compound	space group	system	method	remark	result	experiment
KCuSi2	P4/mmm	-	PBEsol0	-	calculated energy gap 1.47 eV	-
tetragonal GaGeV4	P4/mmm, tetragonal	-	PBEsol	-	bulk modulus K 184 GPa	-
monoclinic Ge8S3Se3Te2	Cm, monoclinic	2D form, 1 ML	HSE06	-	calculated min. direct gap 1.715 eV	-
rhombohedral CrLiSe2(11-20)	R-3m, rhombohedral	14.6 Å slab	r²SCAN	-	net spin moment 0.75 μB per atom	-
ScHfP2	I41/amd	(110) surface, 9.2 Å film	HISS	-	density of electronic states g(E) within roughly 0.2 eV on either side of the Fermi level 0.247 states/eV per atom	-
hexagonal BIn3N4	P63mc, hexagonal	-	GFN1-xTB (tight binding)	-	C44 39.02 GPa; ν_H 0.324	-
cubic NbVW2	F-43m, cubic	substitutional iron on the tungsten site (Fe_W) (next to 4 V and 4 W), Fe doping level: 25%	HSE12	-	density of electronic states g(E) within roughly 0.4 eV on either side of the Fermi level 0.433 states/eV per atom	-
tetragonal CoGaGe	P4/nmm, tetragonal	substitutional copper on the cobalt site (Cu_Co), site fraction 1/8	PBEsol+DMFT	-	maximum PM-phase persistent d-shell moment 0.309 μ_B; largest instantaneous d-shell moment m_inst 1.375 μ_B	-
D022 Pt3V	-	-	GAM	-	density of electronic states g(E) within roughly 0.4 eV on either side of the Fermi level 0.995 states/eV per atom; spin polarization near E_F 34.20 %; highest spin magnetic moment among all atomic sites 0.992 μ_B	Pt3V (phase not stated): ordered moment 1 μB (for V, 1.7 K, atomically ordered)
tetragonal In3Te(110)	P4/mmm, tetragonal	11.1 Å slab	r²SCAN	-	surface formation energy 0.27 J m⁻²	-
rhombohedral Ir6Ta7	R-3m, rhombohedral	substitutional tungsten on the tantalum site (W_Ta) (15-fold site), site fraction 1/28	r²SCAN+SOC	doubtful: it includes the strain energy of another functional's geometry	substitution energy E_sub 1.08 eV	-
tetragonal HfZn3Zr2(110)	P4/mmm, tetragonal	7.0 Å slab	PBEsol	-	work function φ 4.25 eV	-
hexagonal CaGeZn(11-20)	P63/mmc, hexagonal	8.5 Å slab	HSE12	-	ionisation energy 3.84 eV	-
monoclinic Al3GaSn4Te4	Pm, monoclinic	-	rVV10	-	cell volume per atom 33.8 Å3/atom	-
Hf3ZrMn4Rh4Ge4	P-43m	-	SOGGA11	doubtful: it includes the strain energy of another functional's geometry	formation energy -0.55 eV atom⁻¹	-
CaHfV2O8	I-4m2	(100) surface, 3.5 Å film	PBEsol	-	ionisation energy 7.14 eV	-